Calculated properties

[r2SCAN+rVV10] clean, 2×1-reconstructed (001) face of silicon, band of the umbrella of SiH3 bonded to Si (one mode per cell) at the reacting site after the step Si2H6(g) → Si2H5* + H* (at neighbouring atoms of two dimers in one row (bare Si and bare Ge)), supercell cross-section 2.4 nm² (remark: not checked against measurements; this method's intensities are noisy on Si and Ge, and weak ones by twofold or more; the product may have lower forms): integrated IR absorption intensity per cell, polarised along the surface normal = 0.0 km/mol
[PBE0-D3(BJ)] gaseous [Sc(iPr)3]2: total dipole moment = 0.36 D, E_HOMO = -5.66 eV, theoretical H-L gap = 5.06 eV, zero-point vibrational energy (ZPVE) = 1446.0 kJ/mol, standard molar entropy at 298 K = 847 J/(mol K), harmonic frequency of the strongest IR band = 2981 cm⁻¹
[HSE06 hybrid DFT] V_O plus 2 N replacing 2 neighboring O, near the a-HfO₂/a-InGaZn₄O₇ heterointerface, distance from interface 1 into the amorphous InGaZn₄O₇: 0.6 Å (remark: one site in one model; one charge is only metastable; the glass itself may hold the carrier; this method missed its lab check): -1/-2 trap level above the valence band edge of amorphous InGaZn₄O₇ = 2.90 eV
[DD-r2SCAN] β-Si3N4 (P63/m), P on Si's site next to P on Si's site, in its lowest form at each charge (remark: not checked against measurements): relaxation volume for q = -2, E_F at the VBM = 3.8 Å^3, V_rel (q = -2, E_F = CBM) = -0.7 Å^3, strain derivative of the defect formation energy, dE_f/dε, for biaxial tension in the (001) plane, q = -2, E_F at the VBM = -77 meV/%, rate of change of the formation energy with uniaxial-stress tensile strain along [100], q = -2, Fermi energy at the valence band edge, lowest value over orientations = -57 meV/%, max ∂E_form/∂ε for [100] uniaxial stress, tension positive, maximum taken over orientations, charge state q = -2, ε_F = VBM = 20 meV/%
[HSE06 hybrid DFT] ZnGaInO₄ (P2/m), O-Hf pair (Oᵢ–Hf_In), Ga and Zn ordered in rows, charge +2, spin 1/2, on the In site with 6 O at a mean 2.19 Å, about Cs symmetry, nucleus: O with 1 Zn at 2.00 Å and 3 In at 2.14 to 2.18 Å, 3.95 Å from the atom with the most spin, mean of 2 alike: atomic p spin population ρ_p (PAW sphere) = 0.015 electrons
[one-shot HSE06 on r2SCAN+rVV10 orbitals and geometries] isolated slab with 8 metal-atom layers built from bulk ferroelectric Pca21 HfO₂ in the (011) orientation, ε_biaxial = -1.5%, 1 OH⁻(ads) on P+ and 1 H⁺(ads) on P− per cell of area 36 Å², polar axis ∥ [001] (remark: not checked against measurements; sensitive to the arrangement of H; the k-mesh can miss a band edge): IP of the P+ surface = 7.60 eV, ionization energy of the negative polar surface = 6.64 eV, electron affinity E_vac − E_C on the side with positive bound polarization charge = 2.18 eV, depth of the conduction band minimum below the vacuum level of the negative polar face = 1.22 eV, theoretical band gap (counting any surface states) = 5.42 eV
[PBE0-D3(BJ)//ωB97X-D3(BJ)] gaseous AsHEt, name: ethylhydridoarsenic (remark: not checked against measurements): first vertical ionization energy = 8.51 eV, VEA = 0.81 eV, adiabatic electron affinity E_ea = 0.93 eV, anion vertical electron detachment energy (VEDE) = 0.92 eV
[ωB97M-V//ωB97X-D3(BJ)] gas-phase dissociation Si(SiMe3)F2⁺ → SiF2⁺ + SiMe3 (remark: not checked against measurements): dissociation energy (T = 0 K) = 5.47 eV